Calculated properties

LaYO2 [R-3m] by DFT-r2SCAN → formation energy per atom -3.05 eV atom⁻¹